{"formula": "initially bare Ir(100), after adsorbing 3.4 F per nm²", "case": "1.18 nm² cell", "xc": "r2SCAN+rVV10", "mean QTAIM (Bader) atomic charge in the starting surface, surface Ir subsequently bonded to 1 added F [e]": -0.06, "mean Bader charge of surface Ir bonded to 1 added F, after modification [e]": 0.22, "mean interatomic distance, prior to modification, along the Ir–Ir back bonds that stay intact, for surface Ir binding 1 added F [Å]": 2.673, "mean Ir–Ir back-bond length after modification, intact back bonds of surface Ir bonded to 1 added F [Å]": 2.703}
{"formula": "bare (0001) surface of α-Al2O3", "case": "etch step CH3Cl(g) → CH3 (on 1 O) + Cl (on 1 Al), with the surface's O-Al and O-Al formed (CH3Cl breaking its C-Cl bond), 1.37 nm² cell", "xc": "transition-state theory on ωB97M-V//r2SCAN+rVV10", "remark": "not checked against measurements", "log10 of the reaction rate per free site (s⁻¹) from the gas at 1 Torr and 250 °C": -3.1, "log10 of the reaction rate per free site (s⁻¹) from the gas at 1 Torr and 600 °C": -1.2, "log10 k_ads→TS (s⁻¹) at 25 °C, adsorbed state as reactant": -10.2, "log10 k_ads→TS (s⁻¹) at 250 °C, adsorbed state as reactant": -0.7, "log10 k_ads→TS (s⁻¹) at 600 °C, adsorbed state as reactant": 4.3}